Calculated properties

| Crystal | Symmetry | Functional | K0 [GPa] |
|---|---|---|---|
| tetragonal NbWCr₂N₂ | P4mm | MACE-MPA-0 (machine-learned potential) | 246 |
| tetragonal Li₂ScInO₄ | I4̄m2 | SevenNet-0 (machine-learned potential) | 96 |
| monoclinic InGa₅P₃Sb₂As | Pm | PET-OMat-S (machine-learned potential) | 57 |
| SnSi5 | P3m1 | PET-OMAD-S (machine-learned potential) | 76 |
| cubic CsRb₃Cl₄ | Im3̄m | MACE-MPA-0 (machine-learned potential) | 16 |
| TaNbCP | P-6m2 | DFT-PBE | 177 |
| Al4N3F3 | C2 | PET-MAD-S 1.6+D3(BJ) (machine-learned potential) | 147 |
| rhombohedral Zr₂IrAuSn₂ | R3m | MACE-MPA-0 (machine-learned potential) | 113 |
| MgCd2ZnS2O2 | Amm2 | r2SCAN+rVV10 | 80 |
| rhombohedral Cd₂NF | R3̄m | PET-MAD-S 1.6 (machine-learned potential) | 98 |
| In2Ga2AlP5 | Cm | PET-OMat-S (machine-learned potential) | 69 |
| Sn6SiGe3 | Pm | PET-OMat-S (machine-learned potential) | 42 |